Within HSE06, oxygen interstitial (O_i) in amorphous Ga-Zn oxide with Ga:Zn = 5:1 (remark: a learned potential made the glass; not checked against measurements, and a related check on crystals missed) is found to have a SD of the (0/-2) CTL over sites of 0.18 eV and a standard deviation of ε(0/-2) − E_VBM across sites of 0.17 eV.

Within HSE06 (relaxed in HSE06), N on O's site in amorphous In-Zn oxide (In:Zn = 1:2) (remark: a learned potential made the glass; not checked against measurements, and a related check on crystals missed) is found to have a SD of the (+1/0) CTL over sites of 0.40 eV and a standard deviation of ε(+1/0) − E_VBM across sites of 0.41 eV.

H_i defect in amorphous In-Mg-Zn oxide, cation ratio In:Mg:Zn = 3:1:2 was studied in r2SCAN (remark: a learned potential made the glass; not checked against measurements; the RPA puts such levels lower in energy), where its width (standard deviation) of the distribution of (+1/-1) transition levels over sites (charge -1 limited to the hydride form) equals 0.24 eV.